Simulation summary

Formula; Symmetry; Method; Mean bond length between the Ca site and its 7 nearest neighbours [Å]
SrCaBi4O8; Cm; r2SCAN+D3(BJ); 2.530
monoclinic Ca2CuWO6; No. 12; r2SCAN meta-GGA; 2.495